## triclinic GaAl$_{4}$P$_{4}$N [#1]
GGA-PBEsol results
remark: doubtful
electron effective mass: 0.31 electron masses